{"formula": "ordered InP0.4As0.6", "sg": "No. 160", "xc": "GGA-PBEsol", "bulk modulus [GPa]": 60}
{"formula": "In3 Li1 Mn4 Sn4", "sg": "No. 107", "xc": "GGA-PBEsol", "formation energy [eV/atom]": 0.1}
{"formula": "BeMg4S3Te2", "sg": "R3m", "xc": "r²SCAN", "lowest q = 0 optical phonon frequency ν_opt (minus sign if imaginary) [cm-1]": 25.22}
{"formula": "Ba1 Ge2 In4 Si1", "sg": "No. 123", "xc": "GGA-PBEsol", "cell volume per atom [Å³ per atom]": 26}
{"formula": "SnSi4C", "sg": "Imm2", "case": "at 12 GPa", "xc": "HISS", "cell volume per atom [Å³ per atom]": 17}
{"formula": "Ag1 Bi1 Br6 Li2", "sg": "No. 146", "xc": "PBEsol+D3(BJ)", "calculated band gap [eV]": 2.4}
{"formula": "TaNbMoAu", "sg": "F-43m", "xc": "MACE-MPA-0 (machine-learned potential)", "formation energy [eV/atom]": 0.1}
{"formula": "Mg5 O6 Zn1", "sg": "No. 155", "case": "+0.5% biaxial strain in the (0001) plane", "xc": "LDA", "calculated minimum direct energy gap [eV]": 2.750}
{"formula": "CaMoO4", "sg": "P2/c", "xc": "r²SCAN", "lowest q = 0 optical phonon frequency ν_opt (minus sign if imaginary) [cm-1]": 81.23, "one-third of the trace of the high-frequency dielectric tensor": 3.890, "static refractive index n(0) averaged over directions": 1.972, "experiment": "CaMoO4 (powellite, tetragonal, I41/a): refractive index = 1.974 (at 589 nm)"}
{"formula": "Cs1 K1 Li2 Se4 Zr1", "sg": "No. 3", "case": "-1% uniaxial strain along [100]", "xc": "r²SCAN", "strain energy [meV per atom]": 0.294, "applied uniaxial stress (σ > 0 for tension) [GPa]": -0.302}
{"formula": "Al2 Ca1 Zn2", "sg": "No. 129", "xc": "HSE", "formation energy [eV/atom]": -0.2}
{"formula": "Zr2NbC2N", "sg": "P-3m1", "xc": "GGA-PBEsol", "calculated band gap [eV]": 0.0}
{"formula": "LaAu2Cu2", "sg": "I4/mmm", "xc": "SOGGA", "formation energy [eV/atom]": -0.3}
{"formula": "ZnCdAlGa3O8", "sg": "P-1", "xc": "MACE-MPA-0 (machine-learned potential)", "bulk modulus [GPa]": 172}
{"formula": "Cu1 K1 Na2 O2", "sg": "No. 139", "xc": "GGA-PBEsol", "lowest q = 0 optical phonon frequency ν_opt (minus sign if imaginary) [cm-1]": 92.29, "one-third of the trace of the high-frequency dielectric tensor": 3.503, "static refractive index n(0) averaged over directions": 1.872, "linear birefringence (e-ray index minus o-ray index)": 0.083}
{"formula": "Ru3Al2Si", "sg": "P4/mmm", "xc": "HSE", "remark": "without LO-TO splitting", "highest optical phonon frequency at Γ [cm-1]": 407}